Calculated properties

compound & space group & method & result \\
\hline
Ba$_{2}$Pd$_{2}$Pb & Immm & r²SCAN & volume per atom 29 Å3/atom \\
CaNi$_{2}$As$_{2}$ & I4/mmm & r²SCAN & second-highest principal plasma energy divided by the highest 0.76; avg. imaginary dielectric constant from band-to-band transitions (800–2500 nm) 17.6; spectrally averaged (700–1350 nm) volume-normalised absorption of a small nanosphere in water 8.4 μm² per μm³; spectrally averaged (400–700 nm) volume-normalised absorption of a small nanosphere in water 23.5 μm² per μm³ \\
CaSnS$_{2}$ & P4/nmm & r2SCAN+rVV10 & density ρ 3.90 g/cm3; cohesive energy (E$_{coh}$) 4.40 eV atom⁻¹ \\
silver tetrafluoroaurate (AgAuF$_{4}$) & I4/mcm & DD-r2SCANH with spin-orbit coupling & theoretical VBM–CBM gap 3.5 eV \\